ordered Mg0.75Zn0.25Te (space group P-43m, no. 215); at 0 K, r2SCAN; largest linear electro-optic coefficient at constant strain: 2.31 pm/V; largest clamped electro-optic figure of merit n³r/ε with ε along the field: 3.76 pm/V; maximum clamped electro-optic figure of merit n³r: 30.4 pm/V